First-principles data

surface of dried amorphous SiO<sub>2</sub>, with exposed Si atoms under strain and 1.4 free OH per square nanometre, surface O atom (bonded to 3 Si; 3.7 Å below the adsorbate-free surface's top heavy atom) beside reacted SiHCl3 (split into Cl3Si (on O) and H (on Si)), adsorbed at a surface density of 0.69 × 10¹⁴ per cm² by HSE06 ΔSCF on r2SCAN+rVV10 geometries (remark: its lab check passed, but had no case like this; one small patch, and a learned potential made the glass; the surface is metastable, as it has a lower form; other products may be lower) -> core-level O 1s binding energy (from the vacuum level of the adsorbate-free surface, calibrated to one measured line) 539.05 eV, core-level O 1s binding-energy shift (relative to the substrate's own line) 0.89 eV
(2×1)-reconstructed Si(100) surface with one Si–OH and one Si–H per dimer, all Si–OH on the same side of the row, surface O atom (bonded to H and Si, and to Al of the adsorbate; donating an H bond to O; level with the adsorbate-free surface's top heavy atom) beside intact adsorbed AlMe2(OiPr), adsorbed at a surface density of 0.85 × 10¹⁴ per cm² by r2SCAN ΔSCF on r2SCAN+rVV10 geometries (remark: its lab check passed, but had no case like this) -> core-level O 1s binding energy (from the vacuum level of the adsorbate-free surface, calibrated to one measured line) 537.55 eV
hydroxylated (-111) face of monoclinic-phase HfO<sub>2</sub> bearing 2.3 terminal and 2.3 bridging OH groups per square nanometer, surface O atom (bonded to 3 Hf, and to Mo of the adsorbate; 1.1 Å below the adsorbate-free surface's top heavy atom) beside intact adsorbed MoF6, adsorbed at a surface density of 0.76 × 10¹⁴ per cm² by r2SCAN ΔSCF on r2SCAN+rVV10 geometries (remark: its lab check passed, but had no case like this; partly dissociated, with a bond stretched by over 18%) -> core-level O 1s binding energy (from the vacuum level of the adsorbate-free surface, calibrated to one measured line) 536.05 eV, core-level O 1s binding-energy shift (relative to the substrate's own line) 0.84 eV, initial-state part of the O 1s shift (relative to the substrate's own line) 0.94 eV, final-state (screening) part of the O 1s shift (relative to the substrate's own line) -0.10 eV
clean (100) surface of germanium with p(2×2) ordering of buckled dimers, O atom (in CO; bonded to C) of reacted Mo(CO)6 (split into C5MoO5 (on Ge) and CO (on Ge)), adsorbed at a surface density of 0.78 × 10¹⁴ per cm² by r2SCAN ΔSCF on r2SCAN+rVV10 geometries (remark: its lab check passed, but had no case like this; other products may be lower; less sure, as electrons probably drifted into a level that the hole pulls down) -> core-level O 1s binding energy (from the vacuum level of the adsorbate-free surface, calibrated to one measured line) 538.34 eV